{"compound": "Hg2Te2Se3S", "space_group": "No. 8", "system": "+1.5% biaxial strain in the (001) plane, other dimensions held", "method": "r2SCAN+D3(BJ)", "energy relative to the unstrained structure [meV per atom]": 4.072, "direction-averaged in-plane stress σ_ip (positive for tension) [GPa]": 1.550}
{"compound": "B8 MgTe", "method": "r2SCAN+D3(BJ)-ATM", "remark": "without LO-TO splitting", "maximum zone-center phonon frequency (no LO-TO splitting) [1/cm]": 313}